Crystal; Space group; System; Functional; Remark; Result
MeOH adsorbed on Pt(111), with a quarter layer of O in fcc hollows (2×2); -; adsorbed without dissociation, 0.94/nm²; r²SCAN+rVV10; -; "net Bader charge of the adsorbate 0.12 e; ΔWF on adsorption -0.80 eV"
the reaction Ni(tmeda)Cl2* → Ni(CH3N(CH3)CH2CHN(CH3)CH3)Cl2* + H* on Al/Ni-terminated NiAl(110) precovered with 7.3 CH3 per nm²; -; 1.64 nm² cell, tmeda: tetramethylethylenediamine; harmonic transition-state theory on RPBE//rev-vdW-DF2; "may be too fast, as any rise to the separated fragments isn't counted; may be bound too weakly, as this method favours another spin; the reactant is unbound in this method, so this means little"; "log10 kf(200 °C) in s⁻¹ -14.8; log10 kf(300 °C) in s⁻¹ -9.8; log10 kf(400 °C) in s⁻¹ -6.4"
Ru2Al3; I4/mmm; Br trapped at a vacancy of Al, the lowest of the inequivalent Al sites, Br next to 5 Ru and 5 Al, including the vacancy's formation, Br taken from Br2 gas, removed Al referred to the pure element; RPBE on rescaled r²SCAN geometries; not checked against measurements; "solution energy E_sol excluding zero-point energy 3.51 eV; E_sol incl. r2SCAN ZPE 3.54 eV"
single tungsten adatom on Mo(110) whose surface layer is a quarter Zn; -; -; transition-state theory on PBEsol with r²SCAN+rVV10's prefactor; "not checked against measurements; the added element's arrangement is assumed"; "single-path hopping rate in the most favorable direction at 25 °C 6.1e-17 s⁻¹; single-path hopping rate in the most favorable direction at 100 °C 3.3e-11 s⁻¹; single-path hopping rate in the most favorable direction at 250 °C 0.00011 s⁻¹; single-path hopping rate in the most favorable direction at 400 °C 0.47 s⁻¹"
baddeleyite (zirconium(IV) oxide); -; titanium at the zirconium position next to carbon at the oxygen position, charge +1, spin 1/2, on the O site with 3 Zr at a mean 2.09 Å, about C1 symmetry, nucleus: Zr with 6 O at 2.04 to 2.28 Å and 1 C at 2.39 Å, 2.39 Å from the atom with the most spin; HSE06; "hardly checked against measurements for such a metal; this charge is never the stable one; the isotropic part lacks core polarization"; Zr-91 spin-dipolar hyperfine constant A_dip (A∥ = A_iso + 2A_dip) -2.69 MHz
La-doped polar orthorhombic ZrO2 (Pca2₁) with La on 6.25% of cation sites and charge-compensating vacancies on 1.56% of O sites; -; (111) epitaxial film, biaxial strain of -1%, alloy modelled by one Zr30La2O63 SQS, spatially uniform switching where the spacer layers turn polar and the polar layers turn into spacers; LDA; "the same calculation in r2SCAN+rVV10 missed its lab check; real films switch at far lower fields"; "intrinsic coercive field from max. dE/dP along the path, forward switching 5.4 MV/cm; backward intrinsic coercive field (maximum-slope estimate from the switching path) 3.0 MV/cm"
Si–H bond of the SiGe model cluster Si(GeH3)3–H oxidized by aqueous H2O2 in the presence of HCl; -; one-step oxidation mechanism, with 3 additional explicit waters, etchant as a preformed complex at 1 M; PBE0-D3(BJ)/SMD//B3LYP-D4; this method missed its lab check; "free energy of activation ΔG_act (25 °C, max. rise from reactants or any prior minimum) 115.4 kJ mol⁻¹; per-bond log10 TST rate (rate in s⁻¹) for 1 M preassociated etchant at T = 25 °C -7.4"
4H-SiC; P63mc; Ag on Si's site, 4H polytype, charge -2, spin 1/2, on the hexagonal site of Si, about C1 symmetry, nucleus: Ag with 4 C at 2.14 to 2.16 Å, part of the defect, 2.15 Å from the atom with the most spin; HSE06; -; "spin density integrated over the atom's Voronoi cell 0.198 electrons; spin-up minus spin-down s occupation in the atom's PAW sphere -0.003 electrons; l = 1 component of the spin population in the atom's PAW sphere 0.023 electrons; atomic d spin population ρd (PAW sphere) 0.130 electrons; atomic f spin population ρf (PAW sphere) 0.001 electrons"
cubic yttrium sesquioxide; Ia-3, #206; oxygen self-interstitial next to the hydrogen interstitial, charge 0, spin 1/2, about C1 symmetry, nucleus: Y with 7 O at 2.25 to 2.36 Å, 2.25 Å from the atom with the most spin; r²SCAN on HSE06 geometries; this charge is never the stable one; spin density integrated over the atom's Voronoi cell -0.007 electrons
β-gallium sesquioxide; C2/m, #12; titanium at the gallium position next to fluorine at the oxygen position, charge +1, spin 1/2, on the O site with 3 Ga at a mean 1.91 Å and the Ga site with 6 O at a mean 2.00 Å, about C1 symmetry, nucleus: Ti with 5 O at 1.95 to 2.14 Å and 1 F at 2.14 Å, part of the defect and with the most spin; DD-PBE0 on HSE06 geometries; -; spin density integrated over the atom's Voronoi cell 0.908 electrons
wurtzite ZnO(10-10) bearing 11.9 F per nm² after fluorination; -; Cl atom (bonded to 3 Zn of the surface) of reacted TiCl4 (split into Cl3Ti (on F, O and Zn) and Cl (on Zn)), θ = 0.75 nm⁻²; r²SCAN ΔSCF on r²SCAN+rVV10 geometries; "not checked against measurements; the surface is metastable, as it has a lower form; other products may be lower"; "EB(Cl 2p3/2) − EB(Cl 2p3/2, Cl bonded to Ti in TiCl4 gas) -0.02 eV; initial-state term of ΔEB(Cl 2p3/2) relative to Cl attached to Ti in TiCl4 gas 1.17 eV; Cl 2p3/2 core-level shift minus its initial-state part, relative to Cl bonded to Ti in gas-phase TiCl4 -1.19 eV"
(101) surface of α-cristobalite SiO2 with 4.9 Q³ silanols per nm²; -; "reaction Zn-O-H* + InMe3 → Zn-O-InMe2* + CH4 (next cycle's ligand exchange; following O-H* + ZnMe2 → O-ZnMe* + CH4 and then O-ZnMe* + H2O → O-Zn(OH)* + CH4; the grafted Zn is bonded to one O and one OH of the surface), 1.63 nm² supercell"; RPBE//r²SCAN+rVV10; not checked against measurements; adsorption energy E_ads of the reactant (negative = exothermic) -0.18 eV